Computed values

With r²SCAN, we obtain for Ba4AgZn3 (space group Pmm2, no. 25) a ⟨V_Bader⟩(Ba) of 35.4 Å3, a ⟨V_Bader⟩(Ag) of 38.5 Å3 and a ⟨V_Bader⟩(Zn) of 34.6 Å3. Calculations on Sc5Se4S (space group I4/m) with r²SCAN yield a ⟨V_Bader⟩(Sc) of 11.4 Å3, a ⟨V_Bader⟩(Se) of 29.1 Å3 and a ⟨V_Bader⟩(S) of 25.5 Å3. With r²SCAN, we obtain for ScRu2Ga (space group Fm-3m) a ⟨V_Bader⟩(Sc) of 9.3 Å3, a ⟨V_Bader⟩(Ru) of 18.6 Å3 and a ⟨V_Bader⟩(Ga) of 12.7 Å3. Calculations on BaLaCu10 (space group Pmmm, no. 47) with r²SCAN yield a ⟨V_Bader⟩(Ba) of 23.6 Å3, a ⟨V_Bader⟩(La) of 20.9 Å3 and a ⟨V_Bader⟩(Cu) of 14.9 Å3. With r²SCAN+U, we obtain for MgMnO2 (space group Fd-3m, no. 227) a ⟨V_Bader⟩(Mg) of 4.6 Å3, a ⟨V_Bader⟩(Mn) of 9.4 Å3 and a ⟨V_Bader⟩(O) of 13.3 Å3. With r²SCAN, we obtain for delafossite-type CuNbN2 a ⟨V_Bader⟩(Cu) of 14.9 Å3, a ⟨V_Bader⟩(Nb) of 9.8 Å3 and a ⟨V_Bader⟩(N) of 12.4 Å3. With r²SCAN+rVV10, we obtain for Ba5AuBi2O (space group P4/mmm, no. 123) a ⟨V_Bader⟩(Ba) of 30.1 Å3, a ⟨V_Bader⟩(Au) of 52.6 Å3, a ⟨V_Bader⟩(Bi) of 59.1 Å3 and a ⟨V_Bader⟩(O) of 16.8 Å3. With r²SCAN, we obtain for Ca2MoNi3P4 (space group P-4m2, no. 115) a ⟨V_Bader⟩(Ca) of 12.2 Å3, a ⟨V_Bader⟩(Mo) of 16.0 Å3, a ⟨V_Bader⟩(Ni) of 12.7 Å3 and a ⟨V_Bader⟩(P) of 17.9 Å3. With r²SCAN+U, we obtain for MnCmO4 (space group I4_1/amd, no. 141) a ⟨V_Bader⟩(Mn) of 7.8 Å3, a Bader basin volume averaged over Cm sites of 16.1 Å3 and a ⟨V_Bader⟩(O) of 14.9 Å3. With r²SCAN+rVV10, we obtain for C12H12O4 (space group P-1) a ⟨V_Bader⟩(C) of 9.2 Å3, a ⟨V_Bader⟩(H) of 6.2 Å3 and a ⟨V_Bader⟩(O) of 15.0 Å3. Calculations on LiYSiO4 (space group Pnma, no. 62) with r²SCAN yield a ⟨V_Bader⟩(Li) of 3.3 Å3, a ⟨V_Bader⟩(Y) of 12.7 Å3, a ⟨V_Bader⟩(Si) of 2.8 Å3 and a ⟨V_Bader⟩(O) of 16.2 Å3. Calculations on CaSn(SO4)3 (space group R3c, no. 161) with r²SCAN yield a ⟨V_Bader⟩(Ca) of 12.6 Å3, a ⟨V_Bader⟩(Sn) of 9.6 Å3, a ⟨V_Bader⟩(S) of 3.5 Å3 and a ⟨V_Bader⟩(O) of 16.5 Å3. Calculations on VOF (vanadium(III) oxyfluoride) (space group Ama2, no. 40) with r²SCAN+U yield a ⟨V_Bader⟩(V) of 8.2 Å3, a ⟨V_Bader⟩(O) of 12.9 Å3 and a ⟨V_Bader⟩(F) of 11.9 Å3. With r²SCAN+U, we obtain for ZnNiFeO(PO4)2 (space group Pnma) a ⟨V_Bader⟩(Zn) of 10.4 Å3, a ⟨V_Bader⟩(Ni) of 8.2 Å3, a ⟨V_Bader⟩(Fe) of 7.3 Å3, a ⟨V_Bader⟩(P) of 2.8 Å3 and a ⟨V_Bader⟩(O) of 13.8 Å3. Calculations on cubic Rb3Bi (space group Fm-3m) with r²SCAN+rVV10 yield a ⟨V_Bader⟩(Rb) of 32.8 Å3 and a ⟨V_Bader⟩(Bi) of 77.4 Å3. Calculations on Cr4AlSiC2 (space group P-6m2, no. 187) with r²SCAN yield a ⟨V_Bader⟩(Cr) of 10.0 Å3, a ⟨V_Bader⟩(Al) of 13.6 Å3, a ⟨V_Bader⟩(Si) of 15.2 Å3 and a ⟨V_Bader⟩(C) of 9.5 Å3. Calculations on La3RuGe (space group Pm) with r²SCAN yield a ⟨V_Bader⟩(La) of 25.7 Å3, a ⟨V_Bader⟩(Ru) of 27.9 Å3 and a ⟨V_Bader⟩(Ge) of 37.1 Å3. Calculations on CaLaGa2 (space group P4/mmm, no. 123) with r²SCAN yield a ⟨V_Bader⟩(Ca) of 14.7 Å3, a ⟨V_Bader⟩(La) of 25.0 Å3 and a ⟨V_Bader⟩(Ga) of 31.3 Å3. With r²SCAN, we obtain for Sr5(O2)(PO4)3 (space group P6_3/m, no. 176) a ⟨V_Bader⟩(Sr) of 16.4 Å3, a ⟨V_Bader⟩(P) of 2.8 Å3 and a ⟨V_Bader⟩(O) of 15.0 Å3. With r²SCAN, we obtain for YPt2B (space group P6222) a ⟨V_Bader⟩(Y) of 14.0 Å3, a ⟨V_Bader⟩(Pt) of 22.0 Å3 and a ⟨V_Bader⟩(B) of 7.1 Å3. With r²SCAN+U, we obtain for MgNi2Fe3Sb(PO4)6 (space group P1, no. 1) a ⟨V_Bader⟩(Mg) of 5.0 Å3, a ⟨V_Bader⟩(Ni) of 10.5 Å3, a ⟨V_Bader⟩(Fe) of 9.1 Å3, a ⟨V_Bader⟩(Sb) of 8.6 Å3, a ⟨V_Bader⟩(P) of 2.8 Å3 and a ⟨V_Bader⟩(O) of 15.1 Å3. Calculations on Ta4CuGaC2 (space group P-6m2, no. 187) with r²SCAN yield a ⟨V_Bader⟩(Ta) of 13.6 Å3, a ⟨V_Bader⟩(Cu) of 17.0 Å3, a ⟨V_Bader⟩(Ga) of 18.5 Å3 and a ⟨V_Bader⟩(C) of 10.9 Å3. With r²SCAN, we obtain for Zr2Pd3Cu4 (space group C2/m, no. 12) a ⟨V_Bader⟩(Zr) of 12.8 Å3, a ⟨V_Bader⟩(Pd) of 17.8 Å3 and a ⟨V_Bader⟩(Cu) of 13.6 Å3. With r²SCAN+rVV10, we obtain for K3I2Br (space group P-3m1) a ⟨V_Bader⟩(K) of 22.6 Å3, a ⟨V_Bader⟩(I) of 61.4 Å3 and a ⟨V_Bader⟩(Br) of 49.9 Å3. Calculations on CeMn2Ge4O12 (space group P4/nbm) with r²SCAN+U yield a ⟨V_Bader⟩(Ce) of 14.7 Å3, a ⟨V_Bader⟩(Mn) of 10.6 Å3, a ⟨V_Bader⟩(Ge) of 7.5 Å3 and a ⟨V_Bader⟩(O) of 14.4 Å3. With r²SCAN+U+rVV10, we obtain for C12H14MnN4O14 (space group P-1, no. 2) a ⟨V_Bader⟩(Mn) of 9.8 Å3, a ⟨V_Bader⟩(C) of 8.3 Å3, a ⟨V_Bader⟩(O) of 16.3 Å3, a ⟨V_Bader⟩(N) of 8.1 Å3 and a ⟨V_Bader⟩(H) of 3.3 Å3. Calculations on YZrZn17 (space group R3m, no. 160) with r²SCAN yield a ⟨V_Bader⟩(Y) of 16.1 Å3, a ⟨V_Bader⟩(Zr) of 17.0 Å3 and a ⟨V_Bader⟩(Zn) of 14.9 Å3. Calculations on Ba8PdSn2 (space group C2/m, no. 12) with r²SCAN yield a ⟨V_Bader⟩(Ba) of 39.1 Å3, a ⟨V_Bader⟩(Pd) of 52.8 Å3 and a ⟨V_Bader⟩(Sn) of 61.0 Å3. Calculations on CaMnCuAs2 (space group I-4m2) with r²SCAN yield a ⟨V_Bader⟩(Ca) of 14.6 Å3, a ⟨V_Bader⟩(Mn) of 12.8 Å3, a ⟨V_Bader⟩(Cu) of 14.3 Å3 and a ⟨V_Bader⟩(As) of 27.2 Å3. Calculations on La5InGe2 (space group I4/mcm, no. 140) with r²SCAN yield a ⟨V_Bader⟩(La) of 28.3 Å3, a ⟨V_Bader⟩(In) of 46.7 Å3 and a ⟨V_Bader⟩(Ge) of 33.3 Å3. Calculations on LaScCu2Sn2 (space group P-3m1, no. 164) with r²SCAN yield a ⟨V_Bader⟩(La) of 24.8 Å3, a ⟨V_Bader⟩(Sc) of 11.6 Å3, a ⟨V_Bader⟩(Cu) of 18.0 Å3 and a ⟨V_Bader⟩(Sn) of 29.5 Å3. With r²SCAN+rVV10, we obtain for C12H21NO4 (space group P1) a ⟨V_Bader⟩(C) of 7.6 Å3, a ⟨V_Bader⟩(H) of 6.7 Å3, a ⟨V_Bader⟩(O) of 16.4 Å3 and a ⟨V_Bader⟩(N) of 13.3 Å3.